Calculated properties

1. HfO2 in Pca21, N on O's site, on the O site with 4 Hf neighbours at a mean 2.18 Å, net spin 0 μB at charge +5 and 1 μB at charge +4, in a metastable form at charge +4: HISS (remark: it has rearranged away from the named sites; one charge is never the lowest (negative U); an unsure charge correction; a lower structure may be missing; such values missed their lab check) vertical optical emission energy, conduction band to defect, charge +5 before capture 0.95 eV, vertical defect-to-conduction-band transition energy, initial charge +4 4.03 eV, vertical emission energy for recombination of a valence band hole with the defect in charge state +4 2.94 eV, vertical hole photoionization energy of the defect in charge state +5 6.02 eV